First-principles data

In3B2P2As3 [R3m]
functional: r2SCAN+D3(BJ)-ATM+SOC
computed band gap: 0.00 eV